DFT results

crystal; symmetry; theory; volume per atom [Å³ per atom]
monoclinic ordered Cd0.75Zn0.25Se; Cm; r²SCAN; 27